Simulation summary

* half-Heusler LiAlGe, Sb at the Ge position, 1 in 16: r2SCAN lattice constant a 5.987 Å, mean distance from the doped site to its 8 nearest neighbours 2.750 Å, change in volume per atom 1.327 %
* P2Se3 (P21/c), sheet, 1 layer: LDA ionization energy 5.4 eV
* In2TeS(100) surface (Pmn2_1), 6.3 Å film: PBEsol electron affinity 4.8 eV
* SrCaVTaO6 (Pmmm): LDA (remark: doubtful: it includes the strain energy of another functional's geometry) energy of mixing from Sr2VTaO6 and Ca2VTaO6 in the P4/mmm structure 1.359 meV/atom
* In3GaTe2Se2 (Cm): PET-OMat-S+D3(BJ) (machine-learned potential) shear modulus (Hill average) 12.80 GPa, Young's modulus (Hill average) 32.62 GPa, Poisson's ratio (Hill average) 0.274
* beta-NaFeO2-type magnesium silicon nitride(010) surface, 16.2 Å film: HSE06@PBE electron affinity 2.0 eV
* magnesium germanium diphosphide (MgGeP2) (Pna2_1), (010) face, 4.1 Å film: r2SCAN surface energy 0.6 J/m2
* GeSiSO3 (P1): MACE-MPA-0 (machine-learned potential) volume 18 Å³/atom